Computed values

Crystal & System & Method & Remark & Shortest Hf–O bond length [Å] & Maximum Hf–O bond length [Å] & Shortest Hf–F bond length [Å] & Maximum Hf–F bond length [Å] & Hf(surface)-N(adsorbate) bond distance [Å] \\
\hline
fluorinated m-HfO2(-111) slab with 18.3 F atoms per nm² of surface & surface Hf atom (bonded to 3 O and 4 F, and to N of the adsorbate; 2.1 Å below the adsorbate-free surface's top heavy atom) beside intact adsorbed pyridine, at a coverage of 0.76/nm² & r2SCAN+rVV10 & the surface is metastable, as it has a lower form; a bond of the surface opens & 1.96 & 2.27 & 2.04 & 2.42 & 2.39 \\